Calculated properties

Formula; Space group; Case; Theory; Remark; Valence band maximum below the vacuum level [eV]
Sb6STe8; Cm; sheet, 1 layer; r2SCAN+D3(BJ); doubtful; 5.31
Cd2Zn3S3Se2; R3m; (11-20) surface, 8.0 Å film; r²SCAN; -; 6.13
AlSe; P63mc; sheet, 1 layer; r²SCAN; -; 6.06
HfS2Cl2; C2/m; sheet, 2 layers; HSE06+D3; -; 6.71
(100) ordered LaP₀.₂As₀.₈ surface; Immm, No. 71; t_film = 4.3 Å; GGA-PBEsol; -; 3.52
SrAl2Te4; -; (100) film, about 12 Å thick (on the ordered crystal's own axes); HSEsol; -; 5.98
NbSe₂Cl₂; P1̄, No. 2; 2D sheet, 1 layer thick; BEEF-vdW; -; 5.57
(112̄0) ordered In₀.₂Ga₀.₈P surface; R3m, No. 160; t_film = 7.8 Å; r²SCAN; -; 5.57
(100) YMoO₃ surface; Pnma, No. 62; t_film = 11.8 Å; HSE; not the ground state; 3.71
(101) AuGaSe₂ surface; P4₂/m, No. 84; t_film = 8.8 Å; EV93; -; 5.56
(112̄0) Sr₂BiI surface; R3̄m, No. 166; t_film = 4.9 Å; GGA-PBEsol; -; 3.78
GeO; Imm2; sheet, 1 layer; DFT-LDA; -; 6.05
SrPo; Fm-3m; (001) surface, 10.1 Å film; mTASK; -; 4.37
GeO₂; -; slab model of the (001) surface, approximately 10 Å thick, with Te on the outermost O sites; GGA-PBEsol; -; 5.46
(110) K₂LiInAs₂ surface; Cmce, No. 64; t_film = 9.9 Å; r²SCAN; -; 3.62
(112̄0) YScCu₂O₄ surface; P3̄m1, No. 164; t_film = 8.4 Å; DFT-LDA; -; 4.39